DFT results

Sb interstitial in a-SiBCN with 8% H, charge state q = +1, electron chemical potential at midgap, average over the cells' most stable sites by r2SCAN meta-GGA (remark: not checked against measurements; the glass is a bond-switching model; the guest binds to a flaw of the glass in some cells; the glass settled further in some cells; charge or spin leaves the guest in some cells) -> insertion energy relative to bulk Sb 1.71 eV, solution energy (atomic Sb reference) -0.83 eV
ordered Sc₀.₁₂₅Al₀.₈₇₅N (space group Cm), Ag_Al, alloy with ordered site occupancy, 2a crystallographic site with 4 adjacent nitrogen atoms, 1.91 Å away on average by HSE06 hybrid DFT -> r_min(Ag–N), charge state q = +4 2.05 Å, off-center distance of the Ag dopant, charge state +4 0.70 Å, r_min(Ag–N), charge state q = +3 2.08 Å, off-center distance of the Ag dopant, charge state +3 0.75 Å, r_min(Ag–N), charge state q = +1 2.10 Å, off-center distance of the Ag dopant, charge state +1 0.06 Å
anatase-phase TiO₂ with 1 Dy substituted for Ti and 1 H inserted interstitially in a cell of 16 formula units, most stable configuration found, stress-free, Pm symmetry by DFT (PBEsol) (remark: not checked against measurements) -> lowest zone-centre optical mode frequency (49-atom cell, LO–TO splitting neglected) 54 cm-1, highest long-wavelength optical phonon frequency (49-atom cell, no longitudinal-transverse splitting) 3434 cm-1
gaseous Se(tBu)2, name: bis(tert-butyl)selenium by ωB97M-V//ωB97X-D3(BJ) (remark: not checked against measurements) -> adiabatic ionization potential 7.66 eV
uncovered (0001) face of ruthenium, C atom (bonded to 3 H and N) of intact adsorbed HNEtMe, adsorbed at an areal density of 0.99/nm² by r²SCAN+rVV10 -> distance from C to its nearest bonded H neighbour 1.09 Å, maximum bond distance r_max(C–H) 1.10 Å, length of the C–N bond 1.47 Å, height above the topmost non-hydrogen atom of the adsorbate-free surface 3.0 Å
Al₃Ru₂ (space group I4/mmm), substrate-free layer, 1.26 nm thick, parallel to the (101) plane, 21 atomic layers, symmetric Al termination, as-cut d12 = 0.58 Å to the subsurface Al layer, T = 300 K, I ∥ [010], atomic-sphere projection by r2SCAN meta-GGA -> layer-resolved ballistic conductance fraction (layer 7 from the top, Al plane) 1.0 %, layer-resolved ballistic conductance fraction (layer 8 from the top, Ru plane) 9.7 %, layer-resolved ballistic conductance fraction (layer 9 from the top, Ru plane) 8.3 %, layer-resolved ballistic conductance fraction (layer 10 from the top, Al plane) 1.0 %, layer-resolved ballistic conductance fraction (layer 11 from the top, Al plane) 0.5 %
amorphous In-Ga oxide (In:Ga = 2:1), O atom (bonded to 1 In and 2 Ga at 1.90 to 2.18 Å), defect-free, quenched sample 8 by LAK on r²SCAN geometries (remark: such values missed their lab check; a learned potential made the glass) -> C_Q (e²qQ/h) of ¹⁷O -3.72 MHz
c-In₂O₃, Hf_In-Fᵢ complex, charge +1, spin 1/2, on the In site with 6 O at a mean 2.19 Å, about C1 symmetry, nucleus: Hf with 1 F at 2.07 Å and 6 O at 2.07 to 2.17 Å, part of the defect, 2.12 Å from the atom with the most spin by PBEsol on HSE06 geometries (remark: a lower, rearranged state exists) -> integrated spin magnetization in the atom's Voronoi volume -0.010 electrons